Calculated properties

tungstenite (tungsten disulfide) (space group P63/mmc), Cl–H complex (Cl_S–H_i), 2H structure with measured lattice constants, Cs-symmetric defect in charge state -1 / GGA-PBEsol / mean distance from H to 2 W neighbours (for the defect's H): 1.827 Å